Calculations on a t-ZrO2 (112) slab in vacuum (P42/nmc, 10 cation layers) (indices based on a 3.6 × 3.6 × 5.2 Å unit cell, bare surfaces) with PBEsol on r2SCAN+rVV10 geometries (remark: not checked against measurements) yield a surface energy per unit area (mean of both faces) of 1.6 J m⁻², an E − E(bulk monoclinic P21/c) of 439.6 meV per cation, an energy of the uncleaved crystal above the bulk monoclinic phase (space group P21/c) of 78.7 meV per cation and a magnitude of the vacuum potential step across the slab of 0.00 eV.
With RPBE//rev-vdW-DF2, we obtain for Rh(111) with adsorbed cyclo-CH(CH2CH3)CH2CH2CH2CH2 (remark: the same calculation in rev-vdW-DF2 missed its lab check) an adsorption energy (negative values indicate binding) of 0.46 eV and a ΔE_form (ref. CH4(g) and H2(g)) of 6.12 eV.
Calculations on a surface Mo atom (bonded to 10 Mo, and to O, Cl and Mo of the adsorbate; 0.2 Å above the adsorbate-free surface's top heavy atom) beside reacted MoO2Cl2 (split into ClMo (on Mo), 2 × O (on Mo) and Cl (on Mo)) on pristine molybdenum (110) substrate (surface coverage 0.89 nm⁻²) with r2SCAN+rVV10 (remark: other products may be lower) yield a minimum Mo–Mo bond length of 2.67 Å, a largest bonded Mo–Mo distance of 3.23 Å, a d(Mo–O_ads) of 2.13 Å, a d(Mo–Cl_ads) of 2.52 Å and a distance from Mo to the bonded Mo atom of the adsorbate of 2.72 Å.
With transition-state theory on rev-vdW-DF2//r2SCAN+rVV10, we obtain for (2,4-dimethylpentadienyl)(ethylcyclopentadienyl)ruthenium adsorbed on a full inhibitor layer of ethanol (bound by EtOH → C2H5O* + ½ H2; 6.7 per nm²) on clean TiN(100) surface (A = 1.78 nm², P = 10 Pa) (remark: not checked against measurements; with estimated vibrations) a base-10 logarithm of the equilibrium fractional coverage of the intact adsorbate at 250 °C, without reactions of -11.2.
With r2SCAN ΔSCF on r2SCAN+rVV10 geometries, we obtain for an F atom (bonded to Ir of the surface) of reacted SF4 (split into F3S (on Ir) and F (on Ir)) on pristine iridium (111) substrate (surface coverage 0.98 nm⁻²) (remark: not checked against measurements; other products may be lower) a core-level shift (CLS) of F 1s, after addition of the surface's pre-adsorption work function, with respect to the mean over the distinct F atoms bound to S in the free SF4 molecule of -6.69 eV, an initial-state part of the F 1s shift (relative to F bonded to S in gaseous SF4, the mean over its unlike such atoms, after adding the adsorbate-free surface's work function) of -2.67 eV and a final-state (screening) part of the F 1s shift (relative to F bonded to S in gaseous SF4, the mean over its unlike such atoms, after adding the adsorbate-free surface's work function) of -4.02 eV.
With LAK on r2SCAN geometries, we obtain for an In atom (bonded to 5 O at 2.00 to 2.27 Å) in amorphous In-Ga-Zn-O (In:Ga:Zn = 10:1:1) (undefected host, quenched structure no. 2) (remark: such values missed their lab check, which had only other elements; a learned potential made the glass; the sign means little, as η is near 1) a ¹¹⁵In C_Q of -159 MHz.
With r2SCAN + Boltzmann transport with a constant relaxation time, we obtain for LuNi4B [P6/mmm] (r2SCAN structure) (remark: this method missed its lab check on Hall coefficients for a constant mean free path; a component's sign depends on the scattering that is assumed; so anisotropic that a polycrystal's value can lie far from the mean) a 295 K ordinary Hall coeff. (low field, B along a, − for electrons, + for holes) of 1.58 ×10⁻¹⁰ m³/C, a weak-field ordinary Hall constant at 295 K for a c-axis field (positive if hole-like) of 2.33 ×10⁻¹⁰ m³/C and an orientationally averaged weak-field ordinary Hall coefficient at 295 K of 1.83 ×10⁻¹⁰ m³/C.
With transition-state theory on r2SCAN+rVV10, we obtain for bis(ethylcyclopentadienyl)ruthenium adsorbed on a full inhibitor layer of HCOOH (bound by HCOOH + OH* → CHO2* + H2O; 4.1 per nm²) on a-SiO2 slab with 4.1 surface OH per nm² (simulation cell cross-section 1.45 nm²) (remark: not checked against measurements; one patch of a glass that a learned potential made; the slab has a lower form; with estimated vibrations) an activation energy for molecular desorption from the Arrhenius equation at 250 °C of 0.75 eV, a log10 of the prefactor of molecular desorption in s⁻¹ at 250 °C of 18.2, a log10(k_des/s⁻¹) for molecular desorption at 150 °C of 9.2, a log10(k_des/s⁻¹) for molecular desorption at 250 °C of 11.0 and a log10(k_des/s⁻¹) for molecular desorption at 350 °C of 12.1.
With LAK on r2SCAN geometries, we obtain for Zr-substituted β-Ga2O3 (C2/m, Zr on Ga sites, Zr/(Zr+Ga) = 4.17 at.%, 1.6×10²¹ cm⁻³) (charge-neutral periodic doping, site bonded to 6 oxygen atoms, cell fixed to the undoped r2SCAN lattice, dopant site symmetry m, no spin-orbit interaction) (remark: not checked against measurements) a VBM shift upon doping, with host-core alignment of -0.069 eV, a valence-band-edge spectral weight after doping of 94 %, a projection of the VBM state onto Zr of 0.0 %, an energy shift of the bottom of the conduction band on doping, with the cores of the host atoms lined up of 0.072 eV, a spectral weight PKm(k) of the conduction band edge state of 95 % and a fraction of the conduction band edge state on zirconium of 0.9 %.
With transition-state theory on optB88-vdW//r2SCAN+rVV10, we obtain for the reaction Ru(chd)(CO)3 → C9H7O3Ru* + H* (by C-H scission; Ru(chd)(CO)3 = tricarbonyl(1,3-cyclohexadiene)ruthenium) on bare C54-TiSi2(001) (1.57 nm² cell, gas at 10 Pa) (remark: r2SCAN+rVV10 missed its lab check on sticking probabilities; the slab has a lower form; with estimated vibrations) a log10 of the reactive sticking coefficient at 250 °C of 0.0.
Calculations on Nb-site La (La_Nb) in ferroelectric LiNbO3 [R3c] (at the chemical-potential limit giving the lowest formation energy, Δμ(La) = -8.41 eV, Δμ(Nb) = -7.72 eV (elemental references)) with r2SCAN with HSE06 band edges (remark: not converged with the cell's size; an unsure finite-size correction; not checked against measurements) yield a formation energy E_f of the defect with charge +4 for a Fermi level at the top of the valence band of -0.55 eV.
Calculations on a hydroxyl's O at interstitial H (charge -1; with two electrons trapped on metals) in InGaZnO4 (amorphous, low density, 4.75 g/cm³) with r2SCAN ΔSCF (remark: a learned potential made the glass; without the cell's charged background, about 0.2 eV higher per unit of positive charge; some sites may ionize in a larger cell; some sites include a lasting rearrangement of the glass; most sites are probably less stable than at charge +1) yield an average O 1s chemical shift from the mean oxygen binding energy in the defect-free film (32 sites) of 1.08 eV, an O 1s core-level binding energy shift relative to the O average in the defect-free film (minimum over 32 sites) of -0.10 eV, an O 1s BE shift vs. the defect-free film's O mean (highest of 32 sites) of 2.08 eV, a relative O 1s binding energy (O mean in the defect-free film set to zero), mean across the 4 sites with 2 In + 1 Zn coordination of 1.28 eV, a relative O 1s binding energy (O mean in the defect-free film set to zero), mean across the 6 sites with 1 In + 1 Ga coordination of 0.84 eV and a mean O 1s binding energy of the 5 sites bound to 1 In, 1 Ga and 1 Zn minus that of all O atoms in the defect-free film of 1.44 eV.
Calculations on an isolated pair of neutral Kr and Cs atoms (lowest electronic state found, relative to the separate atoms) with scalar-relativistic Hartree-Fock (remark: not checked against measurements) yield a two-body interaction energy at 2.2 Å separation of 7.334 eV, a two-body interaction energy at 2.4 Å separation of 4.116 eV, a two-body interaction energy at 2.6 Å separation of 2.299 eV, a two-body interaction energy at 2.8 Å separation of 1.288 eV, a two-body interaction energy at 3 Å separation of 0.732 eV and a two-body interaction energy at 3.25 Å separation of 0.380 eV.
With optB86b-vdW, we obtain for a 5-layer stack of BN in Ab Ca Ac Cb Bc stacking (stacking listed bottom to top, anions in uppercase) (remark: not checked against measurements) an interlayer distance between the facing atomic planes of layers 1 and 2 from the bottom of 3.255 Å, an interlayer distance between the facing atomic planes of layers 2 and 3 from the bottom of 3.259 Å, an interlayer distance between the facing atomic planes of layers 3 and 4 from the bottom of 3.248 Å and an interlayer distance between the facing atomic planes of layers 4 and 5 from the bottom of 3.275 Å.
Calculations on the reaction CHCCHC* → CCHCC* + H* on Al/Ir-terminated IrAl(110) with harmonic transition-state theory on RPBE//rev-vdW-DF2 (remark: a much lower path may exist) yield a log10(k1/s⁻¹), forward step, T = 200 °C of 2.6, a log10(k1/s⁻¹), forward step, T = 300 °C of 4.6, a log10(k1/s⁻¹), forward step, T = 400 °C of 6.0 and a log10(k_rev/s⁻¹) at 300 °C, per site at unit coverages of 5.3.
With r2SCAN+rVV10, we obtain for the ligand transfer F* + AlCl(CH3)2 → CH3* + AlFCl(CH3), which hands CH3 to a top Y atom (originally bonded to 8 F) on (010) surface of YF3 (1.66 nm^2 surface supercell) a d(C–Y) of the new bond in the product of 2.56 Å.
Calculations on Cr diffusing interstitially in diamond cubic Si (path: the lowest for long-range travel, charge +1) with DFT-r2SCAN (remark: this method missed its lab check) yield a pressure derivative of the migration barrier, dE_m/dP of 6.2 Å3, a strain derivative of the migration barrier for biaxial strain in the (001) plane (tensile positive) of -48 meV/%, a minimum strain derivative of the migration barrier over orientations, uniaxial stress along [110] (tensile strain positive) of -37 meV/% and a maximum strain derivative of the migration barrier over orientations, uniaxial stress along [110] (tensile strain positive) of -7 meV/%.
With DD-r2SCAN, we obtain for Hf-site Os (Os_Hf) in m-HfO2 (lowest-energy configuration for each charge state) (remark: not checked against measurements) a (+/0) defect level above the top of the valence band of 3.10 eV, a rate of change with pressure of ET − EV for the (+1/0) level of 8 meV/GPa and a pressure derivative of the (+1/0) level depth below the conduction-band minimum of 0 meV/GPa.
With r2SCAN on r2SCAN+rVV10 geometries, we obtain for the adsorbed product of the step NH2* + aniline → NHPh* + NH3 on GaN(10-10) slab with each top Ga terminated by a single NH2 and each top N by a single H (surface coverage 1.01 nm⁻²) (remark: the product may have lower forms) a change in vacuum level on adsorption (after minus before) of 0.39 eV.
Calculations on an Al atom (bonded to 4 O at 1.75 to 1.78 Å; 1.8 Å into the amorphous Al2O3 from the interface) in a stack of Al2O3/In0.5Ga0.5As(110) with PBEsol ΔSCF on HSE06 geometries (remark: atoms' shifts narrowly missed their lab check; one small model of the interface; the alloy is an ordered stand-in; the frozen core made Al's shifts 12% off in test molecules) yield a ΔBE(Al 2p) vs. the amorphous Al2O3 interior mean of -0.09 eV, an initial-state contribution to the Al 2p core-level shift relative to the mean line inside the amorphous Al2O3 of 0.17 eV and an electronic relaxation contribution to the Al 2p BE shift from the average over interior aluminum atoms of the amorphous Al2O3 of -0.26 eV.
With r2SCAN+rVV10//rev-vdW-DF2, we obtain for adsorbed Al(CH3)Cl on Al/Ni-terminated NiAl(110) (remark: the same calculation in rev-vdW-DF2 missed its lab check) a ΔEf [Al(s), CH4(g), HCl(g), H2(g) reference] of -1.89 eV.
Calculations on gaseous WF2(NH2) (name: amidodifluorotungsten) with ωB97X-D3(BJ) (remark: a ground state's spin is unsure) yield a ZPE of 0.805 eV, a harmonic frequency of the softest vibrational mode of 146 cm-1 and a largest harmonic wavenumber of 3634 cm-1.
With r2SCAN+rVV10//rev-vdW-DF2, we obtain for the reaction TiF* → Ti* + F* on Si/Ti-terminated Ti5Si3(0001) (remark: the same calculation in rev-vdW-DF2 missed its lab check; run without spin, with rev-vdW-DF2's change with spin added) a barrier height from the adsorbed reactant to the transition state of 0.80 eV.
With ωB97X-D3(BJ), we obtain for gaseous Ta(allyl)Cl4⁻ (doublet, anion of: (allyl)tetrachlorotantalum) a ZPE of 2.052 eV.
With r2SCAN+rVV10, we obtain for one H atom on free-standing graphene with a single C vacancy (remark: r2SCAN+rVV10 missed the one such barrier measured) a transition-state energy for permeation relative to the free atom of -3.70 eV, an energy relative to ½ H2 (at the transition state for passing through) of -1.37 eV and an energy relative to an adatom on the pristine sheet (at the transition state for passing through) of -2.85 eV.
Calculations on the first transition state in the aqueous cleavage of the Si-Ge bond of SiF3-GeH3 (a cluster model of SiGe) by HF2⁻ (3 further explicit waters, etchant at 1 mol/L, associative path; at this point: Si-F forms) with ωB97M-V/SMD//B3LYP-D4 yield a WBI of the Si–Ge bond to the leaving group of 0.93, an IAO partial charge of the central Si of 1.67 e, an IAO charge on the leaving Ge of 0.19 e and a Wiberg bond order of the Si–F bond being formed of 0.15.
Calculations on an isolated Ne⁰–Nb⁰ atom pair (lowest state found, E(AB) − E(A) − E(B)) with scalar-relativistic ωB97M-V (remark: not checked against measurements) yield a two-body interaction energy at 1.1 Å separation of 44.35 eV, a two-body interaction energy at 1.2 Å separation of 29.76 eV, a two-body interaction energy at 1.3 Å separation of 19.83 eV, a two-body interaction energy at 1.4 Å separation of 12.90 eV, a two-body interaction energy at 1.5 Å separation of 8.387 eV and a two-body interaction energy at 1.6 Å separation of 5.497 eV.
With HSE06 ΔSCF on r2SCAN+rVV10 geometries, we obtain for an N atom (in C4H12HfN2; bonded to 2 C and Hf; one of 2 alike) of the adsorbed product of the step N-H* + N-Hf(NMe2)3* → (N)2Hf(NMe2)2* + HNMe2 (earlier: Hf(NMe2)4 binds at N-H and loses NMe2 as HNMe2) on β-Si3N4(0001) with 6.0 NH2 and 6.0 NH per nm² (coverage 0.67 per nm²) (remark: not checked against measurements; the product may have lower forms) a N 1s binding energy shift relative to N bonded to 2 C and one Hf in gas-phase TDMAH of -1.36 eV.
With PBEsol on r2SCAN geometries, we obtain for W-site Ru (Ru_W) in tetragonal tungsten silicide (WSi2) [I4/mmm] (remark: not checked against measurements; may not be converged with the cell's size) an E_sol(Ru), μ_Ru = E_bulk(Ru), μ_W = E_bulk(W) of 0.44 eV.
With DFT-r2SCAN, we obtain for an O atom (bonded to 2 Ga and 1 Zn; 2.43 Å from the defect) at an O vacancy (charge +2; the missing O was bonded to 2 In, 1 Ga and 1 Zn; nearest metals Ga at 2.1 Å, In at 2.3 Å, Zn at 2.5 Å, In at 2.7 Å and Ga at 3.6 Å) in amorphous In-Ga-Zn oxide (In:Ga:Zn = 1:3:2) (remark: not checked against measurements; a learned potential made the glass; includes a lasting rearrangement of the glass; without the cell's charged background, about 0.2 eV higher per unit of positive charge; with the core hole its sign may differ) an O 1s binding energy shift without final-state effects, relative to the O average in the defect-free film of 0.23 eV and an initial-state O 1s core-level binding energy shift relative to the same atom in the defect-free structure of 0.61 eV.
With r2SCAN+rVV10, we obtain for wurtzite GaN with La on 16.7% of the cation sites ((0001) film at -1% biaxial strain, one quasi-random Ga40La8N48 cell) (remark: not checked against measurements) an a-axis lattice parameter of 3.280 Å and a c of 5.370 Å.
With ωB97M-V//ωB97X-D3(BJ), we obtain for the reactant-side complex (gas-phase ligand exchange, RuCl2(CO)3 + AlH3 → RuHCl(CO)3 + AlH2Cl) (singlet spin state) (remark: not checked against measurements) an enthalpy change from the free reactants at 298 K of -69.8 kJ mol⁻¹.